First-principles data

| Compound | Space group | System | Method | Remark | Result |
|---|---|---|---|---|---|
| trigonal Lu3As2S | P-3m1 | lattice parameters set to Sc3As2S values | mBEEF | - | mean density of states in a window of roughly ±0.2 eV centred on E_F 0.213 states/eV per atom |
| tetragonal MgSc2Pd3 | P4/mmm | uniaxial strain ε = +1.2% along [110] | HSE06 | doubtful | mean density of states in a window of roughly ±0.2 eV centred on E_F 0.437 states/eV per atom |
| orthorhombic TaVAl | Imma | - | WC | - | mean density of states in a window of roughly ±0.2 eV centred on E_F 0.817 states/eV per atom |
| rhombohedral Mg4Zn2In | R-3m | - | BEEF-vdW | - | mean density of states in a window of roughly ±0.2 eV centred on E_F 0.400 states/eV per atom |
| tetragonal YZrAl | P4/nmm | - | r2SCAN+SOC | - | mean density of states in a window of roughly ±0.2 eV centred on E_F 0.930 states/eV per atom |
| monoclinic In3Ga2Bi2 | C2/m | - | r2SCAN | doubtful: it relaxed to a cell whose proportions differ from the given one's by over 8% | mean density of states in a window of roughly ±0.2 eV centred on E_F 0.404 states/eV per atom |
| cubic TiIrAgCu | F-43m | - | PBEsol | - | mean density of states in a window of roughly ±0.2 eV centred on E_F 0.639 states/eV per atom; average v_F 4.109 10⁵ m/s |
| cubic RhNiCuGa | F-43m | - | LDA | - | mean density of states in a window of roughly ±0.2 eV centred on E_F 0.345 states/eV per atom; average v_F 5.081 10⁵ m/s |
| orthorhombic AlCoRuNi | Pmmm | - | LDA | - | mean density of states in a window of roughly ±0.2 eV centred on E_F 1.209 states/eV per atom; average v_F 2.097 10⁵ m/s; spin polarization near the Fermi level -39.51 %; largest single-site spin moment (m_max) 1.513 μB |
| rhombohedral Sc2SbSe | R3m | - | LDA | - | mean density of states in a window of roughly ±0.2 eV centred on E_F 0.624 states/eV per atom; average v_F 3.041 10⁵ m/s |
| CaLi2Zn2 | I4/mmm | - | AM05 | - | mean density of states in a window of roughly ±0.2 eV centred on E_F 0.509 states/eV per atom |
| tetragonal Sr2MgAl | P4mm | - | HISS | doubtful | mean density of states in a window of roughly ±0.2 eV centred on E_F 0.588 states/eV per atom |
| rhombohedral CuAlTe2 | R3m | - | r2SCAN-L | - | mean density of states in a window of roughly ±0.2 eV centred on E_F 0.073 states/eV per atom |
| tetragonal La2Sc2Si2N | I4/mmm | - | PBEsol | - | mean density of states in a window of roughly ±0.2 eV centred on E_F 0.831 states/eV per atom; Hill-averaged shear modulus G_H 51.86 GPa; VRH Young's modulus 129.4 GPa; single-crystal elastic constant C11 181.3 GPa; single-crystal elastic constant C12 57.04 GPa; single-crystal elastic constant C13 36.35 GPa |
| trigonal In3Sn2 | P-3m1 | - | HSE06 | - | mean density of states in a window of roughly ±0.2 eV centred on E_F 0.457 states/eV per atom |
| cubic NiSi2 | Fm-3m | - | rVV10 | - | mean density of states in a window of roughly ±0.2 eV centred on E_F 0.308 states/eV per atom; average v_F 6.966 10⁵ m/s |
| hexagonal Ni2Ge | P6_3/mmc | -1% isotropic strain within the (11-20) plane | LDA | - | mean density of states in a window of roughly ±0.2 eV centred on E_F 0.598 states/eV per atom |
| orthorhombic SnMoS4 | Amm2 | - | r2SCAN+rVV10 | - | mean density of states in a window of roughly ±0.2 eV centred on E_F 0.314 states/eV per atom |
| trigonal BaGd2O3 | P-3m1 | - | LDA | not the ground state | mean density of states in a window of roughly ±0.2 eV centred on E_F 0.622 states/eV per atom; spin polarization near the Fermi level -52.86 %; largest single-site spin moment (m_max) 6.774 μB |
| rhombohedral Si5CGe4 | R3m | uniaxial strain ε = -2% along [0001] | OFR2 | - | mean density of states in a window of roughly ±0.2 eV centred on E_F 0.060 states/eV per atom |
| tetragonal Ta5NbC4 | P4/m | at p = 3 GPa | r2SCAN | - | mean density of states in a window of roughly ±0.2 eV centred on E_F 0.393 states/eV per atom |
| orthorhombic Nb5Cr | Cmmm | -3.6% (010) biaxial strain, out-of-plane dimension fixed | HSE06 | - | mean density of states in a window of roughly ±0.2 eV centred on E_F 0.900 states/eV per atom; strain energy 56.18 meV per atom; mean in-plane stress (negative in compression) -15.84 GPa |
| rhombohedral VSe2 | R3m | - | rVV10 | - | mean density of states in a window of roughly ±0.2 eV centred on E_F 0.381 states/eV per atom; average v_F 1.507 10⁵ m/s; spin polarization near the Fermi level -60.94 %; largest single-site spin moment (m_max) 0.925 μB |
| orthorhombic CaLaIn4 | Imm2 | - | HSE06 | - | mean density of states in a window of roughly ±0.2 eV centred on E_F 0.439 states/eV per atom |